clean monoclinic ZrO2(-111) slab, surface Zr atom (bonded to 5 O, and to O of the adsorbate; 1.0 Å below the adsorbate-free surface's top heavy atom) beside intact adsorbed acetone, coverage 0.75 per nm² / r²SCAN ΔSCF on r²SCAN+rVV10 geometries (remark: its lab check passed, but had no case like this; a bond of the surface opens; less sure for a transition metal in a compound) / core-level Zr 3d5/2 binding-energy shift (relative to the substrate's own line): -0.28 eV / initial-state part of the Zr 3d5/2 shift (relative to the substrate's own line): -0.45 eV / final-state (screening) part of the Zr 3d5/2 shift (relative to the substrate's own line): 0.17 eV
CH3* on Co/Si-terminated CoSi(100) bearing 1.3 pre-adsorbed N,N′-diisopropylacetamidinate (iPr-amd) ligands per nm², 1.56 nm² cell, iPr-amd: N,N'-diisopropylacetamidinate / rev-vdW-DF2 / shortest bond from adsorbate C to surface Si: 1.94 Å / shortest bond from adsorbate C to surface Co: 2.33 Å / shortest bond from adsorbate H to surface Co: 1.82 Å / longest C-H bond length within the adsorbate: 1.15 Å
ordered Hf0.5Zr0.5O2 in Pc, no. 7, F-W pair (F(O)–W(Hf)), polar orthorhombic phase, Hf and Zr in alternate (001) planes, charge -1, spin 1, on the O site with 2 Hf and 1 Zr at a mean 2.11 Å, about C1 symmetry, nucleus: F with 1 Zr at 2.29 Å, 1 Hf at 2.30 Å, 1 W at 2.32 Å and 2 O at 2.52 to 2.58 Å, part of the defect, 2.32 Å from the atom with the most spin / DD-PBE0 on HSE06 geometries / isotropic ¹⁹F hyperfine coupling a: 40.0 MHz / axial ¹⁹F hyperfine coupling b (A∥ = a + 2b): 7.35 MHz / net spin on the atom (in its Voronoi cell): 0.044 electrons
an O dangling bond (backed by three Hf) near the interface of amorphous HfO2 on monolayer MoS2, 1.4 Å into the amorphous HfO2 from interface 2, total charge 0, reaction: O-H + H′2 → O-H′ + HH′ / RPBE (remark: one path at one site in one model; not checked against measurements) / reaction energy (final less initial state): 0.00 eV
HfN in Fm-3m, no. 225, I interstitial migration, at rest I takes a site of N and pushes that atom out / PBEsol on rescaled r²SCAN geometries (remark: not checked against measurements; the lowest interstitial has a host atom off its site, which may take a high barrier to reach; the small cell strains the interstitial, raising its energy; the small cell strains the saddle, raising its energy; a lower path may have been missed; reaching this path from the most stable site may cost more) / migration barrier for diffusion in three dimensions (without zero-point energy): 3.49 eV / migration barrier for diffusion in three dimensions (with zero-point energy from r2SCAN): 3.48 eV
corundum (Al2O3), C-Zn pair (C(O)–Zn(Al)), charge +1, atom: C with 2 O at 1.56 to 1.57 Å, 1 Zn at 2.01 Å and 2 Al at 2.02 to 2.16 Å, part of the defect / PBEsol ΔSCF on r²SCAN geometries (remark: such values missed their lab check; less sure, as charge may have moved towards the hole) / core-level C 1s binding-energy shift (relative to C on Al's site at charge +1): -5.03 eV
protonolysis reaction Rh(NH2)2F4(g) + NH3(g) → Rh(NH2)3F3(g) + HF(g) / PW6B95-D3(BJ)//ωB97X-D3(BJ) (remark: the same calculation in ωB97M-V missed its lab check on activation energies) / activation enthalpy at 298 K (from separated reactants, quartet path): 23.6 kJ/mol
4H-SiC, P-N pair (P(Si)–N(i)), in its lowest form at each charge / r2SCAN meta-GGA (remark: not checked against measurements) / lowest principal value of the elastic dipole (positive if it expands the crystal) (charge 0): -1.6 eV / middle principal value of the elastic dipole (positive if it expands the crystal) (charge 0): 3.0 eV / highest principal value of the elastic dipole (positive if it expands the crystal) (charge 0): 34.1 eV